Calculated properties

When Ru2Si (space group Pnma) is calculated with r2SCAN (remark: not checked against measurements), the ballistic conductance per area (across the (111) plane) is 0.636 ×10¹⁵ S/m² and the ballistic conductance per area (mean over all planes) is 0.605 ×10¹⁵ S/m².
When CuYAs2 (space group P4/nmm) (crystal structure from r2SCAN) is calculated with PBEsol, the ballistic conductance per area (across the (001) plane) is 0.0913 ×10¹⁵ S/m², the ballistic conductance per area (across the (100) plane) is 0.504 ×10¹⁵ S/m², the ballistic conductance per area (across the (110) plane) is 0.434 ×10¹⁵ S/m², the ballistic conductance per area (across the (101) plane) is 0.471 ×10¹⁵ S/m² and the ballistic conductance per area (across the (111) plane) is 0.419 ×10¹⁵ S/m².
When PtLi2 (space group P6/mmm) is calculated with TASK (remark: not checked against measurements; the lattice has imaginary phonons at 295 K in one or more functionals), the ballistic conductance per area (across the (0001) plane) is 0.869 ×10¹⁵ S/m², the ballistic conductance per area (across the (10-10) plane) is 0.313 ×10¹⁵ S/m², the ballistic conductance per area (across the (11-20) plane) is 0.304 ×10¹⁵ S/m², the ballistic conductance per area (across the (10-11) plane) is 0.722 ×10¹⁵ S/m² and the ballistic conductance per area (mean over all planes) is 0.554 ×10¹⁵ S/m².
When RuNbP (space group Pnma) (r2SCAN-optimized geometry with lattice parameters b < a < c) is calculated with PBEsol, the ballistic conductance per area (across the (111) plane) is 0.210 ×10¹⁵ S/m².
When NbZrP (space group Pnma) (r2SCAN-optimized geometry with lattice parameters b < a < c) is calculated with r2SCAN+SOC, the ballistic conductance per area (across the (001) plane) is 0.379 ×10¹⁵ S/m², the ballistic conductance per area (across the (100) plane) is 0.392 ×10¹⁵ S/m², the ballistic conductance per area (across the (010) plane) is 0.337 ×10¹⁵ S/m², the ballistic conductance per area (across the (110) plane) is 0.353 ×10¹⁵ S/m², the ballistic conductance per area (across the (101) plane) is 0.392 ×10¹⁵ S/m² and the ballistic conductance per area (across the (011) plane) is 0.343 ×10¹⁵ S/m².
When TlPd2 (space group Pnma) (r2SCAN-optimized geometry with lattice parameters b < a < c) is calculated with r2SCAN, the ballistic conductance per area (across the (001) plane) is 0.610 ×10¹⁵ S/m², the ballistic conductance per area (across the (100) plane) is 0.332 ×10¹⁵ S/m², the ballistic conductance per area (across the (010) plane) is 0.527 ×10¹⁵ S/m², the ballistic conductance per area (across the (110) plane) is 0.473 ×10¹⁵ S/m², the ballistic conductance per area (across the (101) plane) is 0.438 ×10¹⁵ S/m² and the ballistic conductance per area (across the (011) plane) is 0.589 ×10¹⁵ S/m².
When Ag2Sc (space group I4/mmm) (crystal structure from r2SCAN) is calculated with r2SCAN, the ballistic conductance per area (across the (001) plane) is 0.414 ×10¹⁵ S/m², the ballistic conductance per area (across the (100) plane) is 0.439 ×10¹⁵ S/m², the ballistic conductance per area (across the (110) plane) is 0.482 ×10¹⁵ S/m², the ballistic conductance per area (across the (101) plane) is 0.452 ×10¹⁵ S/m² and the ballistic conductance per area (across the (111) plane) is 0.474 ×10¹⁵ S/m².
When NaCu4S4 (space group P-3m1) (r2SCAN structure) is calculated with r2SCAN, the ballistic conductance per area (across the (0001) plane) is 0.0215 ×10¹⁵ S/m², the ballistic conductance per area (across the (10-10) plane) is 0.341 ×10¹⁵ S/m², the ballistic conductance per area (across the (11-20) plane) is 0.342 ×10¹⁵ S/m² and the ballistic conductance per area (across the (10-11) plane) is 0.330 ×10¹⁵ S/m².
We ran HSE06 on gamma-titanium monohydride (space group P4_2/mmc) (crystal structure from r2SCAN) (remark: the lattice has imaginary phonons at 295 K in one or more functionals) and found that its ballistic conductance per area (across the (001) plane) is 0.569 ×10¹⁵ S/m², its ballistic conductance per area (across the (100) plane) is 0.269 ×10¹⁵ S/m², its ballistic conductance per area (across the (110) plane) is 0.273 ×10¹⁵ S/m², its ballistic conductance per area (across the (101) plane) is 0.402 ×10¹⁵ S/m² and its ballistic conductance per area (across the (111) plane) is 0.358 ×10¹⁵ S/m².
We ran HSE06 on Zr2Mg (space group R-3m) (crystal structure from r2SCAN) and found that its ballistic conductance per area (across the (0001) plane) is 0.144 ×10¹⁵ S/m², its ballistic conductance per area (across the (10-10) plane) is 0.435 ×10¹⁵ S/m², its ballistic conductance per area (across the (11-20) plane) is 0.443 ×10¹⁵ S/m² and its ballistic conductance per area (across the (10-11) plane) is 0.432 ×10¹⁵ S/m².
We ran HSE06 on La3HfSb5 (space group P63/mcm) (r2SCAN structure) (remark: without dispersion, so weakly bound layers or chains may lie too far apart) and found that its ballistic conductance per area (across the (0001) plane) is 0.268 ×10¹⁵ S/m², its ballistic conductance per area (across the (10-10) plane) is 0.105 ×10¹⁵ S/m², its ballistic conductance per area (across the (11-20) plane) is 0.108 ×10¹⁵ S/m² and its ballistic conductance per area (across the (10-11) plane) is 0.238 ×10¹⁵ S/m².
We ran PBEsol on Sn3NiBa (space group I4mm) (crystal structure from r2SCAN) and found that its ballistic conductance per area (across the (001) plane) is 0.305 ×10¹⁵ S/m², its ballistic conductance per area (across the (100) plane) is 0.408 ×10¹⁵ S/m², its ballistic conductance per area (across the (110) plane) is 0.400 ×10¹⁵ S/m², its ballistic conductance per area (across the (101) plane) is 0.404 ×10¹⁵ S/m² and its ballistic conductance per area (across the (111) plane) is 0.398 ×10¹⁵ S/m².